First-principles data

[PET-MAD-S 1.6 (machine-learned potential)] rhombohedral BGa4P4Sb (space group No. 160): bulk modulus B = 79 GPa
[PET-OMAD-S (machine-learned potential)] Hf3TiCN3 (space group Pm-3m): bulk modulus B = 247 GPa